β-Mg2P2O7 in C2/m; r²SCAN; nearest neighbours (P–O): 1.52 Å; nearest neighbours (Mg–O): 2.05 Å
olivine-type Mn2SiS4 in Pnma, temp. 300 K; r²SCAN; lattice thermal conductivity within one 100 nm grain (a): 1.2 W/(m K); lattice thermal conductivity within one 100 nm grain (b): 1.7 W/(m K); lattice thermal conductivity within one 100 nm grain (c): 2.1 W/(m K)
MgIrO4 in Pnc2, temp. 600 K; r²SCAN; median speed (heat carriers along the best direction): 2.6 km/s; median lifetime (heat carriers along the best direction): 6.7 ps
Sr2LaCu2GaO7 in Ima2; r²SCAN (remark: without LO-TO splitting); top optical phonon: 684 cm⁻¹
PtVO4 in I41md; HSE; electronic permittivity: 8.09; refractive index: 2.84; birefringence: 0.220; reflectance below the gap: 0.230; electronic polarisability: 10.4 Å³ per formula unit
Zr2NiRuSb2 in I-42d, hole-type charge carriers; HSE06 + spin-orbit coupling; Seebeck coefficient at 600 K (doping 1e+18 per cm³): 635 μV/K; Seebeck coefficient at 600 K (doping 1e+19 per cm³): 441 μV/K; Seebeck coefficient at 600 K (doping 1e+20 per cm³): 266 μV/K; Seebeck coefficient at 600 K (doping 1e+21 per cm³): 147 μV/K
CuIn5Te8 in P-42m; r²SCAN+rVV10; highest phonon frequency: 191 cm-1; mean phonon frequency: 108 cm-1; Debye temperature of the mean phonon frequency: 206 K; widest phonon gap: 9 cm-1; zero point energy: 20.0 meV/atom; isochoric specific heat at 298 K: 0.205 J/(g K)
MoAlB MAB phase in Cmcm; r²SCAN + spin-orbit coupling (remark: The undoped crystal's own electrons and holes change the coefficient by 10 μV/K or more up to 10²¹ per cm³ at 300 K, up to 10²¹ at 600 K and up to 10²¹ at 900 K, and the second set's often at heavier doping and lower temperature too. Those values, of which some even have their sign reversed, hang on the overlap, and on giving electrons and holes the same relaxation time. r2SCAN can close a real gap. HSE06 gives these bands no gap); undoped carriers of each sign (300 K): 1.4e+21 per cm³; undoped carriers of each sign (600 K): 1.5e+21 per cm³; undoped carriers of each sign (900 K): 1.7e+21 per cm³
SrPdIn4 in Cmcm; r²SCAN; plasma energy: 5.0 eV; root mean square Fermi speed: 0.81 ×10⁶ m/s; states of both spins at Fermi level: 0.36 per eV per atom; electron phonon coupling lambda: 0.43; transport electron phonon coupling: 0.43; phonon energy below which half of the transport coupling lies: 8.7 meV
Ba5HfN4F2 in Amm2; r²SCAN; elastic constant (C44): 15.3 GPa; elastic constant (C55): 18.4 GPa; elastic constant (C66): 19.9 GPa
BaHfSi3O9 in P-6c2; r²SCAN; electron Frohlich coupling: 3.21; electron polaron binding: 191 meV; electron polaron mass: 1.3 m_e; hole Frohlich coupling: 8.13; mean longitudinal polar phonon: 57 meV
Lu2Zr2O7 in C2/m; r²SCAN; electron Frohlich coupling: 1.94; electron polaron binding: 136 meV; electron polaron mass: 0.73 m_e; hole Frohlich coupling: 4.57; hole polaron binding: 330 meV; mean longitudinal polar phonon: 68 meV
SrCaHf2O6 in Pmc21; r²SCAN (remark: signs depend on the cell's orientation); electrons' part of the Pockels coefficient (r51): 0.06 pm/V; electrons' part of the Pockels coefficient (r13): 0.06 pm/V; electrons' part of the Pockels coefficient (r42): 0.00 pm/V; electrons' part of the Pockels coefficient (r23): 0.00 pm/V; electrons' part of the Pockels coefficient (r33): 0.02 pm/V
Y4SnTe4 in C2/m; r²SCAN + spin-orbit coupling (remark: The undoped crystal's own electrons and holes change the coefficient by 10 μV/K or more up to 10²⁰ per cm³ at 300 K, up to 10²⁰ at 600 K and up to 10²⁰ at 900 K, and the second set's often at heavier doping and lower temperature too. Those values, of which some even have their sign reversed, hang on the overlap, and on giving electrons and holes the same relaxation time. r2SCAN can close a real gap. HSE06 gives these bands no gap); undoped conductivity over relaxation time (300 K): 20 ×10¹⁸ per Ω m s; undoped conductivity over relaxation time (600 K): 23 ×10¹⁸ per Ω m s; undoped conductivity over relaxation time (900 K): 26 ×10¹⁸ per Ω m s
TlInS2-III in P63/mmc; r²SCAN + spin-orbit coupling (remark: The undoped crystal's own electrons and holes change the coefficient by 10 μV/K or more up to 10¹⁸ per cm³ at 600 K and up to 10¹⁹ at 900 K, and the second set's often at heavier doping and lower temperature too. Those values hang on the gap, and on giving electrons and holes the same relaxation time. r2SCAN usually makes a gap too narrow. HSE06 gives these bands a gap of 0.82 eV); undoped conductivity over relaxation time (300 K): 8.6e-05 ×10¹⁸ per Ω m s; undoped conductivity over relaxation time (600 K): 0.037 ×10¹⁸ per Ω m s; undoped conductivity over relaxation time (900 K): 0.35 ×10¹⁸ per Ω m s
InGa3As4 in P-43m; r²SCAN; band gap's slope at 300 K (by vibrations at a fixed lattice): -0.20 meV/K; band gap's zero point shift (by vibrations at a fixed lattice): -29 meV; band gap's shift at 300 K (by vibrations at a fixed lattice): -73 meV